Simulation summary

Ga2TeSe in R3m, -2.4% biaxial strain in the (0001) plane | r²SCAN+D3(BJ) | volume: 26.5 Å^3/atom